Computed values

Calculations on RbCdSbBr2Cl4 (C2, #5) with DFT-HSE06 (remark: doubtful: it includes the strain energy of another functional's geometry) yield an alloy formation enthalpy from the P312 parent compounds RbCdSbCl6 and RbCdSbBr6 of 0.014 meV atom⁻¹.